Calculated properties

[r²SCAN] tetragonal zircon BiVO4, W-for-vanadium substitution (W_{V}), with 25% tungsten: M_tot per cell = 1 μ_B, largest local spin magnetic moment μ_spin = 0.339 μ_B
[LAK] ordered Hf0.5Zr0.25Ti0.25O2 (P-42m, #111), neutral missing Hf atom (VHf), supercell size: 24 atoms: M_tot per cell = 4 μ_B, largest local spin magnetic moment μ_spin = 0.551 μ_B
[r²SCAN+rVV10] InGa2Sb3 (Cc, #9), Ti-for-Ga substitution (TiGa) (site 1 of 2), 1/12 substitution: M_tot per cell = 1 μ_B, largest local spin magnetic moment μ_spin = 0.927 μ_B
[BEEF-vdW] FrOsF6 (R-3, #148), neutral Li interstitial defect (Li_{i}), supercell size: 24 atoms: M_tot per cell = 7.999 μ_B, largest local spin magnetic moment μ_spin = 2.070 μ_B
[r²SCAN] Rb2Pt3S4 (Fmmm, #69), neutral H interstitial defect (H_{i}), supercell size: 36 atoms: M_tot per cell = 1 μ_B, largest local spin magnetic moment μ_spin = 0.281 μ_B
[GGA-PBEsol] Cs2SrMgBr6 (Fm-3m), La substituting for Sr, 14.3% La (remark: doubtful: the moment doesn't fit the electron count, so bands are partly filled on this k-mesh): M_tot per cell = 0.750 μ_B, largest local spin magnetic moment μ_spin = 0.354 μ_B
[r²SCAN+rVV10] TlCdCl3 (Imma, #74), Hg-for-Tl substitution (HgTl), 1/6 substitution: M_tot per cell = 1 μ_B, largest local spin magnetic moment μ_spin = 0.470 μ_B
[rVV10] WCl4 (C2/m, #12), Te-for-Cl substitution (TeCl) (site 1 of 3), 1/24 substitution: M_tot per cell = 1 μ_B, largest local spin magnetic moment μ_spin = 0.239 μ_B
[DFT-LDA] Ag2CuVTe4 (P-42m, #111), Cd-for-Cu substitution (Cd_{Cu}), 1/4 substitution: M_tot per cell = 1 μ_B, largest local spin magnetic moment μ_spin = 0.876 μ_B
[GGA-PBEsol] LuScS2Br2, Se substituting for Br (next to 2 Lu) in a sheet, 1 in 12: M_tot per cell = 1 μ_B, largest local spin magnetic moment μ_spin = 0.605 μ_B
[r²SCAN+D3(BJ)] Be2H4BNO3F2 (R3, #146), Sn-for-B substitution (SnB), 1/4 substitution: M_tot per cell = 1 μ_B
[r²SCAN+rVV10] Ra2MgSb2 (Ibam, #72), Sn-for-Sb substitution (SnSb), 1/12 substitution: M_tot per cell = 1 μ_B, largest local spin magnetic moment μ_spin = 0.278 μ_B
[GGA-PBEsol] BaV3O8 (P2_1/m, #11), N-for-O substitution (N_{O}) (site 3 of 6), 1/32 substitution: M_tot per cell = 3 μ_B, largest local spin magnetic moment μ_spin = 0.453 μ_B
[GGA-PBEsol] Ba2NiTe4O10Cl2 (P-1, #2), neutral missing Cl atom (VCl), supercell size: 38 atoms: M_tot per cell = 3 μ_B, largest local spin magnetic moment μ_spin = 1.472 μ_B
[PBEsol+SOC] alpha-cristobalite GeO2 (P41212), Fe substituting for Ge, 1 in 8: M_tot per cell = 3.998 μ_B, largest local spin magnetic moment μ_spin = 3.037 μ_B, largest absolute orbital contribution to an atom's magnetic moment = 0.010 μ_B
[r²SCAN+rVV10] ordered GaSe0.375S0.625 (P1, #1), Cl-for-Se substitution (ClSe) (site 1 of 3), 1/6 substitution (remark: doubtful: the moment doesn't fit the electron count, so bands are partly filled on this k-mesh): M_tot per cell = 0.778 μ_B, largest local spin magnetic moment μ_spin = 0.077 μ_B
[GGA-PBEsol] pyrite-type SnO2 (Pa-3), Lu substituting for Sn, 1 in 8: M_tot per cell = 1 μ_B, largest local spin magnetic moment μ_spin = 0.078 μ_B
[GGA-PBEsol] NaLa2FeO6 (R-3, #148), Co-for-Fe substitution (CoFe), 1/4 substitution: M_tot per cell = 11 μ_B, largest local spin magnetic moment μ_spin = 2.248 μ_B
[GGA-PBEsol] RhFeNi2O6 (R3, #146), Ru-for-Rh substitution (RuRh), 1/4 substitution: M_tot per cell = 11.06 μ_B, largest local spin magnetic moment μ_spin = 1.442 μ_B
[r²SCAN] Ag2FeSnSe4 (Pmn21), V substituting for Sn, 1 in 4: M_tot per cell = 1 μ_B, largest local spin magnetic moment μ_spin = 3.400 μ_B
[GGA-PBEsol] Cu2InBSe4 (I-4, #82), Br-for-Se substitution (BrSe), 1/20 substitution (remark: doubtful: the moment doesn't fit the electron count, so bands are partly filled on this k-mesh): M_tot per cell = 0.554 μ_B, largest local spin magnetic moment μ_spin = 0.132 μ_B
[GGA-PBEsol] MnV2ZrO6 (R3, #146), Cd-for-vanadium substitution (Cd_{V}) (site 1 of 2), 1/8 substitution: M_tot per cell = 7 μ_B, largest local spin magnetic moment μ_spin = 4.048 μ_B
[MVS] Na4NiTeO6 (P-1, #2), neutral missing Ni atom (VNi), supercell size: 48 atoms: M_tot per cell = 6 μ_B, largest local spin magnetic moment μ_spin = 1.851 μ_B
[r²SCAN] TiF3 (Pm-3m, #221), Zr-for-Ti substitution (ZrTi), 1/8 substitution: M_tot per cell = 8 μ_B, largest local spin magnetic moment μ_spin = 0.941 μ_B